r2SCAN predicts that Mg$_4$PtCu$_2$ (space group R$\bar{3}$m, No. 166) has a theoretical electronic band gap of 0.00 eV.
r2SCAN predicts that CaSe$_2$O$_5$ (space group Pbcn, No. 60) has a ΔH$_f$ of -1.56 eV/atom.
r2SCAN predicts that Ta$_3$W (space group Pm$\bar{3}$n, No. 223) has a ΔH$_f$ of 0.02 eV/atom.
r2SCAN+U+rVV10 predicts that KMn$_5$Br$_{12}$ (space group C2/m, No. 12) has a density of states at the Fermi level of 0.29 per eV per atom.
r2SCAN predicts that Hf$_4$IrAu (space group P4/mmm, No. 123) has an occupation n_5d per Hf atom of 3.0, a band center ε_5d − E$_F$ of occupied Hf states of -2.03 eV, an occupation n_5d per Ir atom of 8.0, a band center ε_5d − E$_F$ of occupied Ir states of -3.49 eV, an occupation n_5d per Au atom of 9.5 and a band center ε_5d − E$_F$ of occupied Au states of -5.33 eV.
r2SCAN predicts that CsHSO4 (space group P21/c) has an electric field gradient V$_{zz}$ at Cs of 2.64 ×10²¹ V/m², an EFG asymmetry parameter η at the Cs site of 0.85, a modulus of the cesium nuclear quadrupole coupling e²Qq/h of 0.219 MHz, a highest Cs NQR frequency of 0.043 MHz, an electric field gradient V$_{zz}$ at H of 2.32 ×10²¹ V/m² and an EFG asymmetry parameter η at the H site of 0.17.
r2SCAN shifted to the HSE06 gap predicts that BiHfSbO$_6$ (space group P$\bar{3}$1c, No. 163) has a long-wavelength refractive index of 2.11, a clamped-ion dielectric permittivity ε(∞) of 4.46, a 589 nm refractive index of 2.17, a static electronic birefringence of 0.054, a Δn(589 nm) of 0.052 and a V$_d$ of 26.
r2SCAN+U predicts that FeAlO$_3$ (space group R$\bar{3}$, No. 148) has an ab-plane effective electron mass of 3.4 m_0.
r2SCAN gives YZrNi8B2 (space group P6/mmm) an unscreened plasma frequency of 3.37 eV, a √⟨v_F²⟩ of 3.09 ×10⁵ m/s, a ρ$_0$ × λ of 15.2 ×10⁻¹⁶ Ω m², a minimum plasma frequency of 2.60 eV, a largest principal plasma frequency of 4.53 eV and a ρ$_{0λ}$ along the best axis of 9.36 ×10⁻¹⁶ Ω m².
r2SCAN predicts that TiPd$_5$In$_4$ (space group P4/mmm, No. 123) has a shear modulus of 40.5 GPa, a tensile modulus of 111 GPa, a Poisson coefficient of 0.37, a density of 10.1 g cm⁻³, a hydrostatic bulk modulus of 138 GPa and a universal anisotropic index of 1.2.
r2SCAN+rVV10 gives orthorhombic ZnSb (space group Pbca, No. 61) a modulus of the antimony nuclear quadrupole coupling e²Qq/h of 365 MHz and a highest Sb NQR frequency of 103 MHz.
r2SCAN gives Ti$_3$CS (space group Cmcm, No. 63) a Ti 3d partial density of states at the Fermi level per eV per Ti atom of 0.62, a C 2p partial density of states at the Fermi level per eV per C atom of 0.071 and a S 3p partial density of states at the Fermi level per eV per S atom of 0.065.
HSE06 predicts that Na$_3$Ba$_3$BiAs$_2$ (space group P$\bar{6}$2m, No. 189) has a theoretical electronic band gap of 1.32 eV.
r2SCAN+U+rVV10 gives NiMn(OH)$_2$Cl$_2$ (space group P3m1, No. 156) an electron effective mass m$_n$* (density of states) of 5.2 m_0, a N$_c$ at 300 K of 3e+20 cm^-3, an energy difference from the first conduction band to the next with the same spin of 0.00 eV, an absolute energy difference between the majority- and minority-spin conduction band edges of 1.05 eV, a hole effective mass m$_h$* of 7.5 m_0 and a m$_{dh}$* of 7.0 m_0.
r2SCAN predicts that TaPd$_2$Ag (space group P4/mmm, No. 123) has an occupation n_5d per Ta atom of 3.9, a band center ε_5d − E$_F$ of occupied Ta states of -2.58 eV, an occupation n_4d per Pd atom of 9.3, a band center ε_4d − E$_F$ of occupied Pd states of -3.28 eV, an occupation n_4d per Ag atom of 9.9 and a band center ε_4d − E$_F$ of occupied Ag states of -4.44 eV.
r2SCAN+rVV10 predicts that NiTe (space group R$\bar{3}$m, No. 166) has a CIE 1976 lightness of 82, an a* value of 3, a CIELAB b* of 17 and a CIE 1976 a,b chroma of 17.
HSE06 gives ScTa$_2$O$_6$ (space group P321, No. 150) a magnitude of the largest Ta magnetic moment within atomic spheres of 0.28 μB.
r2SCAN with spin–orbit coupling predicts that CuGaP2Cl4 (space group Ccce) has an energy separation of the spin-split valence bands of 0.00 meV, a coefficient α of the SOC-induced valence-band spin splitting of 0.00 eV Å, a conduction-band spin splitting Δ$_c$ of 0.00 meV and a CB spin-splitting coefficient α of 0.00 eV Å.
r2SCAN predicts that CuCrHfS$_4$ (space group P2, No. 3) has a shortest Cu–S distance of 2.35 angstrom, a shortest Cr–S distance of 2.41 angstrom and a shortest Hf–S distance of 2.49 angstrom.
r2SCAN+U shifted to the HSE06 gap predicts that ZnIn2VO6 (space group P1) has a refractive index (589 nm, nearly ⊥ ab plane) of 2.10, a refractive index at 589 nm for light polarized at 7° to b of 2.17 and a refractive index for 589 nm light polarised at an angle of 23° to the a-axis of 2.25.
r2SCAN gives Ti$_3$FeRu$_4$ (space group P4/mmm, No. 123) a volume of 14.1 Å3/atom.
r2SCAN shifted to the HSE06 gap predicts that Cs$_3$Mg$_2$H$_7$ (space group I4/mmm, No. 139) has an optical absorption edge at 1 μm⁻¹ (direct transitions only) of 4.47 eV, a theoretical onset energy in excess of the band gap E$_g$ of 0.63 eV, an optical absorption edge at 10 μm⁻¹ (direct transitions only) of 5.02 eV, a direct absorption coefficient at 589 nm of 0.00 per μm and an ideal PCE at 0.5 μm absorber thickness (direct transitions only) of 0.0 %.
r2SCAN gives Pd7CuAs2 (space group I4/mmm) a ΔH$_f$ of -0.28 eV/atom.
r2SCAN predicts that Ca$_2$InSn$_3$ (space group Cmmm, No. 65) has a width of the hyperbolic region of 0.00 eV and an average interband dielectric loss factor ε″ over the 800–2500 nm band of 53.